Calculated properties

At the r²SCAN level, RuNbN (P4/nmm, #129) (remark: the magnetic order is undecided) shows a net moment of 0.02 μB/atom.